When cubic PbSr$_3$O$_4$ [Pm$\bar{3}$m] is calculated with DFT-PBEsol, the ΔE$_f$ is -2.41 eV atom⁻¹.

We ran DFT-r2SCAN on MgZnHg4Se6 [Cm] and found that its ΔE$_f$ is -0.53 eV atom⁻¹.

We ran r²SCAN+D4+SOC on trigonal InCu$_6$Ba$_2$ [P$\bar{3}$m1] and found that its ΔE$_f$ is 0.11 eV atom⁻¹.

When trigonal MnHgMg$_2$Te$_4$ [P3m1] is calculated with SevenNet-0 (machine-learned potential) (remark: not the ground state), the ΔE$_f$ is -0.52 eV atom⁻¹.

We ran PET-MAD-S 1.6 (machine-learned potential) on tetragonal CdAg$_2$GeS$_4$ [I$\bar{4}$2m] and found that its ΔE$_f$ is -0.46 eV atom⁻¹.

When trigonal ordered In$_{0.625}$Ga$_{0.375}$Se$_{0.875}$S$_{0.125}$ [P3m1] is calculated with r²SCAN+D3(BJ), the ΔE$_f$ is -0.65 eV atom⁻¹.

When SrCaRu2O6 [P4/mmm] is calculated with DFT-r2SCAN, the ΔE$_f$ is -2.02 eV atom⁻¹.

When Mn2NiMg3 [P4/mmm] is calculated with DFT-PBEsol, the ΔE$_f$ is 0.24 eV atom⁻¹.